Computed values

r²SCAN+rVV10 predicts that Ba6GeP2 (space group C2/m) has an atomic volume of 46.8 Å^3/atom.
r²SCAN+rVV10 gives PbRhH2F8 (space group C2/m) a me* of 18.00 m_0.
r2SCAN gives Y3Nb3Ru10B4 (space group Amm2) a 2p-projected electron count per B site in the occupied bands of 2.4 and a normalized first moment of the occupied B 2p projected density of states about EF of -3.81 eV.
r2SCAN gives LaMgSn (space group P63/mmc) an E_f of -0.69 eV per atom.